DFT results

Hf on the Si site neighboring antisite Si on the N sublattice in β-silicon nitride was studied in HSE06 (remark: some electrons of Hf_Si–Si_N(-3) may be the host's own), where its defect magnetic moment μ in the q = -3 state equals 0 μ_B.
Nb on the Hf site neighboring an interstitial F atom in monoclinic hafnia was studied in HSE06 (remark: Nb_Hf–F_i can rearrange into a lower defect), where its defect magnetic moment μ in the q = +1 state equals 1 μ_B, its defect magnetic moment μ in the q = 0 state equals 0 μ_B, its defect magnetic moment μ in the q = -1 state equals 1 μ_B and its defect magnetic moment μ in the q = -2 state equals 2 μ_B.
Within HSE06, As on the N site neighboring Cd on the Ga site in wurtzite gallium(III) nitride (remark: As_N–Cd_Ga can rearrange into a lower defect) is found to have a defect magnetic moment μ in the q = +1 state of 0 μ_B, a defect magnetic moment μ in the q = 0 state of 1 μ_B and a defect magnetic moment μ in the q = -1 state of 0 μ_B.
Within HSE06, antisite C on the Si sublattice neighboring Cl on the C site in 4H-silicon carbide [P6<sub>3</sub>mc] (remark: C_Si–Cl_C can rearrange into a lower defect) is found to have a defect magnetic moment μ in the q = +3 state of 0 μ_B, a defect magnetic moment μ in the q = +2 state of 1 μ_B, a defect magnetic moment μ in the q = +1 state of 0 μ_B and a defect magnetic moment μ in the q = 0 state of 1 μ_B.